## Li single atom on defective free-standing 1H-MoSe2 monolayer with one missing Mo atom
RPBE on r²SCAN+rVV10 geometries results
remark: the same calculation in r2SCAN+rVV10 missed its lab check
binding energy (at its deepest site, against the free atom, positive if bound): 3.61 eV
energy relative to an adatom on the pristine sheet (at its deepest site): -2.53 eV

## one Sn atom on free-standing monolayer 1H-MoTe2 with two Te vacancies, one in each face and as close as they can be
RPBE on r²SCAN+rVV10 geometries results
remark: the same calculation in r2SCAN+rVV10 missed its lab check
binding energy (at its deepest site, against the free atom, positive if bound): 2.27 eV
energy relative to the free atom (at the transition state for passing through): -1.66 eV
energy relative to an adatom on the pristine sheet (at its deepest site): -1.57 eV
energy relative to an adatom on the pristine sheet (at the transition state for passing through): -0.96 eV

## isolated K atom on substrate-free 1H-TaS2 single layer with a through-thickness S divacancy, one S atom missing from each face at the same lateral site
rev-vdW-DF2 results
remark: the same calculation in r2SCAN+rVV10 missed its lab check; a lower state that displaces an atom of the sheet isn't counted
binding energy (at its deepest site, against the free atom, positive if bound): 3.12 eV
energy relative to bulk K (at its deepest site): -2.29 eV
energy relative to an adatom on the pristine sheet (at its deepest site): 0.28 eV

## one Sn adatom on unsupported graphene with a hexagonal hexavacancy, one whole carbon ring taken out
RPBE on r²SCAN+rVV10 geometries results
remark: the same calculation in r2SCAN+rVV10 missed its lab check
binding energy (at its deepest site, against the free atom, positive if bound): 5.55 eV
energy relative to an adatom on the pristine sheet (at its deepest site): -5.58 eV

## one Ni atom on free-standing monolayer 1H-MoTe2 with O in place of one Te of the upper face
RPBE on r²SCAN+rVV10 geometries results
remark: the same calculation in r2SCAN+rVV10 missed its lab check
binding energy (at its deepest site, against the free atom, positive if bound): 2.58 eV
energy relative to the free atom (at the transition state for passing through): -1.80 eV

## one potassium atom on a free-standing graphene sheet with a double-vacancy defect
r²SCAN+rVV10 results
remark: this method missed its lab check
binding energy (at its deepest site, against the free atom, positive if bound): 2.42 eV
energy relative to the free atom (at the transition state for passing through): 4.46 eV
energy relative to bulk K (at its deepest site): -1.50 eV
energy relative to bulk K (at the transition state for passing through): 5.38 eV
energy relative to an adatom on the pristine sheet (at its deepest site): -0.97 eV
energy relative to an adatom on the pristine sheet (at the transition state for passing through): 5.92 eV

## one Fe atom on free-standing monolayer h-BN with a six-atom hole (one ring) whose 6 rim atoms each carry one H
rev-vdW-DF2 on r²SCAN+rVV10 geometries results
remark: the same calculation in r2SCAN+rVV10 missed its lab check
binding energy (at its deepest site, against the free atom, positive if bound): 0.56 eV
energy relative to an adatom on the pristine sheet (at its deepest site): -0.27 eV

## one K atom on substrate-free monolayer 1H-MoS2 with a Mo-centred vacancy complex that includes all six S neighbours, three from each face
rev-vdW-DF2 on r²SCAN+rVV10 geometries results
remark: the same calculation in r2SCAN+rVV10 missed its lab check; the empty opening is metastable
binding energy (at its deepest site, against the free atom, positive if bound): 3.28 eV
energy relative to the free atom (at the transition state for passing through): -1.91 eV
energy relative to an adatom on the pristine sheet (at its deepest site): -1.67 eV
energy relative to an adatom on the pristine sheet (at the transition state for passing through): -0.29 eV

## single Pt adatom on free-standing pristine monolayer h-BN under 2% biaxial tensile strain
rev-vdW-DF2 on r²SCAN+rVV10 geometries results
remark: the same calculation in r2SCAN+rVV10 missed its lab check
binding energy (at its deepest site, against the free atom, positive if bound): 1.91 eV
energy relative to the free atom (at the transition state for passing through): 3.76 eV

## Cu (space group Fm-3m), H-H pair (interstitial H), 108-site supercell, 3.59 Å apart, sharing 1 host neighbour, each H beside 6 Cu
RPBE on rescaled r²SCAN geometries results
remark: not checked against measurements
binding energy (positive if they attract): -0.035 eV

## one Na atom on a free-standing pristine PtS2 monolayer with the octahedral 1T structure
r²SCAN+rVV10 results
remark: this method missed its lab check
binding energy (at its deepest site, against the free atom, positive if bound): 1.91 eV
energy relative to the free atom (at the transition state for passing through): 2.98 eV
energy relative to bulk Na (at its deepest site): -0.77 eV
energy relative to bulk Na (at the transition state for passing through): 4.11 eV

## single Ga atom on freestanding 1T-TiS2 monolayer with two S vacancies at nearest sites on opposite faces
HSE06+rVV10 on r²SCAN+rVV10 geometries results
remark: the same calculation in r2SCAN+rVV10 missed its lab check; the empty opening is metastable
binding energy (at its deepest site, against the free atom, positive if bound): 3.02 eV
energy relative to the free atom (at the transition state for passing through): -1.43 eV
energy relative to an adatom on the pristine sheet (at its deepest site): -0.21 eV
energy relative to an adatom on the pristine sheet (at the transition state for passing through): 1.38 eV

## one Ni atom on free-standing pristine graphene, at 6% biaxial tension
r²SCAN+rVV10 results
remark: this method missed its lab check
binding energy (at its deepest site, against the free atom, positive if bound): 1.90 eV
energy relative to the free atom (at the transition state for passing through): 0.96 eV
energy relative to bulk Ni (at its deepest site): 2.95 eV
energy relative to bulk Ni (at the transition state for passing through): 5.81 eV

## Ti single atom on defective free-standing 1H-WS2 monolayer with one missing W atom
HSE06+rVV10 on r²SCAN+rVV10 geometries results
remark: the same calculation in r2SCAN+rVV10 missed its lab check
binding energy (at its deepest site, against the free atom, positive if bound): 12.48 eV
energy relative to an adatom on the pristine sheet (at its deepest site): -10.83 eV

## single Zr adatom on a free-standing pristine 1H-MoS2 monolayer
r²SCAN+rVV10 results
remark: this method missed its lab check; a lower state that displaces an atom of the sheet isn't counted
binding energy (at its deepest site, against the free atom, positive if bound): 2.96 eV
energy relative to bulk Zr (at its deepest site): 3.00 eV

## cubic Al (space group Fm-3m, No. 225), H-S pair, with H interstitial and S substituting off-center for Al,, 108-site supercell, 2.65 Å apart, sharing 2 host neighbours, H beside 4 Al, S beside 3 Al
r2SCAN results
remark: not checked against measurements; may include binding to the vacancy beside S
binding energy (positive if they attract): 0.156 eV

## one Ni atom on substrate-free monolayer 1H-MoSe2 with a Mo-centred vacancy complex that includes all six Se neighbours, three from each face
HSE06+rVV10 on r²SCAN+rVV10 geometries results
remark: the same calculation in r2SCAN+rVV10 missed its lab check; includes a lasting relaxation of the sheet; the empty opening is metastable
binding energy (at its deepest site, against the free atom, positive if bound): 4.57 eV
energy relative to an adatom on the pristine sheet (at its deepest site): -2.59 eV

## one Al atom on a free-standing pristine PtS2 monolayer with the octahedral 1T structure
rev-vdW-DF2 on r²SCAN+rVV10 geometries results
remark: the same calculation in r2SCAN+rVV10 missed its lab check
binding energy (at its deepest site, against the free atom, positive if bound): 4.19 eV
energy relative to the free atom (at the transition state for passing through): -1.69 eV

## Cr adatom on a free-standing 1H-MoSe2 monolayer containing a single top-layer Se vacancy
RPBE on r²SCAN+rVV10 geometries results
remark: the same calculation in r2SCAN+rVV10 missed its lab check
binding energy (at its deepest site, against the free atom, positive if bound): 2.31 eV
energy relative to the free atom (at the transition state for passing through): 0.42 eV
energy relative to an adatom on the pristine sheet (at its deepest site): -1.67 eV
energy relative to an adatom on the pristine sheet (at the transition state for passing through): 1.06 eV

## single Pd atom on freestanding 1T-PtS2 monolayer with two S vacancies at nearest sites on opposite faces
r²SCAN+rVV10 results
remark: this method missed its lab check; the empty opening is metastable
binding energy (at its deepest site, against the free atom, positive if bound): 4.69 eV
energy relative to the free atom (at the transition state for passing through): -2.36 eV
energy relative to bulk Pd (at its deepest site): -0.25 eV
energy relative to bulk Pd (at the transition state for passing through): 2.08 eV
energy relative to an adatom on the pristine sheet (at its deepest site): -1.98 eV
energy relative to an adatom on the pristine sheet (at the transition state for passing through): 0.36 eV

## tetragonal CuAl2 (space group I4/mcm, No. 140), interstitial C paired with interstitial O, θ phase structure, 96-site supercell, 3.50 Å apart, sharing 1 host neighbour, C beside 5 Al, O beside 4 Al
PBEsol on rescaled r²SCAN geometries results
remark: not checked against measurements
binding energy (positive if they attract): 0.135 eV

## single Bi atom on freestanding 1T-HfSe2 monolayer with two Se vacancies at nearest sites on opposite faces
HSE06+rVV10 on r²SCAN+rVV10 geometries results
remark: the same calculation in r2SCAN+rVV10 missed its lab check; may not be converged; the empty opening is metastable
binding energy (at its deepest site, against the free atom, positive if bound): 4.27 eV
energy relative to the free atom (at the transition state for passing through): -2.52 eV
energy relative to an adatom on the pristine sheet (at its deepest site): -3.95 eV
energy relative to an adatom on the pristine sheet (at the transition state for passing through): -2.20 eV

## one Pd atom on free-standing monolayer h-BN with a six-atom hole (one ring) whose 6 rim atoms each carry one H
RPBE on r²SCAN+rVV10 geometries results
remark: the same calculation in r2SCAN+rVV10 missed its lab check
binding energy (at its deepest site, against the free atom, positive if bound): 0.64 eV
energy relative to the free atom (at the transition state for passing through): -0.61 eV
energy relative to an adatom on the pristine sheet (at its deepest site): -0.16 eV
energy relative to an adatom on the pristine sheet (at the transition state for passing through): -0.13 eV

## cubic NiAl (space group Pm-3m, No. 221), substitutional Ti-Ti pair on Al sites, CsCl type structure, 108-site supercell, 2.95 Å apart, on lattice sites 2.86 Å apart, sharing 4 host neighbours
RPBE on rescaled r²SCAN geometries results
remark: not checked against measurements
binding energy (positive if they attract): -0.183 eV

## single In atom on freestanding 1T-PtS2 monolayer with two S vacancies at nearest sites on opposite faces
r²SCAN+rVV10 results
remark: this method missed its lab check; the empty opening is metastable
binding energy (at its deepest site, against the free atom, positive if bound): 3.17 eV
energy relative to the free atom (at the transition state for passing through): -1.74 eV
energy relative to bulk In (at its deepest site): -0.52 eV
energy relative to bulk In (at the transition state for passing through): 0.90 eV
energy relative to an adatom on the pristine sheet (at its deepest site): -1.15 eV
energy relative to an adatom on the pristine sheet (at the transition state for passing through): 0.28 eV

## Pd/1T-SnS2 monolayer with one upper-face S monovacancy (one Pd atom, no substrate)
RPBE on r²SCAN+rVV10 geometries results
remark: the same calculation in r2SCAN+rVV10 missed its lab check
binding energy (at its deepest site, against the free atom, positive if bound): 3.23 eV
energy relative to the free atom (at the transition state for passing through): -1.70 eV
energy relative to an adatom on the pristine sheet (at its deepest site): -0.85 eV
energy relative to an adatom on the pristine sheet (at the transition state for passing through): 0.68 eV

## cubic Ag (space group Fm-3m, No. 225), In-Zn complex formed by replacing two Ag atoms with one In and one Zn, 108-site supercell, 4.13 Å apart, on lattice sites 4.11 Å apart, sharing 4 host neighbours
PBEsol on rescaled r²SCAN geometries results
remark: the same calculation in r2SCAN missed its lab check on indium's pairs in Cu and Ag
binding energy (positive if they attract): -0.020 eV

## single bismuth adatom on a suspended pristine graphene membrane
rev-vdW-DF2 on r²SCAN+rVV10 geometries results
remark: the same calculation in r2SCAN+rVV10 missed its lab check
binding energy (at its deepest site, against the free atom, positive if bound): 0.18 eV
energy relative to the free atom (at the transition state for passing through): 12.95 eV

## one Co atom on free-standing pristine graphene, at 4% biaxial tension
r²SCAN+rVV10 results
remark: this method missed its lab check
binding energy (at its deepest site, against the free atom, positive if bound): 1.16 eV
energy relative to the free atom (at the transition state for passing through): 3.26 eV
energy relative to bulk Co (at its deepest site): 3.74 eV
energy relative to bulk Co (at the transition state for passing through): 8.16 eV

## single Ta adatom on a free-standing pristine 1H-WSe2 monolayer
r²SCAN+rVV10 results
remark: this method missed its lab check; a lower state that displaces an atom of the sheet isn't counted
binding energy (at its deepest site, against the free atom, positive if bound): 2.63 eV
energy relative to bulk Ta (at its deepest site): 5.67 eV

## one In atom on free-standing graphene with a six-atom hole (one ring)
rev-vdW-DF2 on r²SCAN+rVV10 geometries results
remark: the same calculation in r2SCAN+rVV10 missed its lab check
binding energy (at its deepest site, against the free atom, positive if bound): 5.44 eV
energy relative to an adatom on the pristine sheet (at its deepest site): -4.50 eV

## single C atom on a freestanding h-BN monolayer with one N vacancy, the relaxed defect's two sides differ, and one is called the upper
rev-vdW-DF2 on r²SCAN+rVV10 geometries results
remark: barely checked against measurements
binding energy (at its deepest site, against the free atom, positive if bound): 10.91 eV